At the HSE06 (partly with r2SCAN force constants) + T-matrix and Boltzmann transport level, As_C in 4H-silicon carbide (polytype 4H, site C_h, q = +1, N_def = 1E20 cm^-3, carrier scattering excluded) (remark: the same calculation in r2SCAN missed its lab check on dopants that give free carriers) shows a mean phonon-defect scattering rate at 2 THz (mass perturbation only) of 0.41 ns⁻¹, a mean phonon-defect scattering rate at 3 THz (mass perturbation only) of 2.6 ns⁻¹, a mean phonon-defect scattering rate at 4 THz (mass perturbation only) of 12 ns⁻¹, a mean phonon-defect scattering rate at 6 THz (mass perturbation only) of 200 ns⁻¹, a mean phonon-defect scattering rate at 8 THz (mass perturbation only) of 110 ns⁻¹ and a mean phonon-defect scattering rate at 12 THz (mass perturbation only) of 62 ns⁻¹.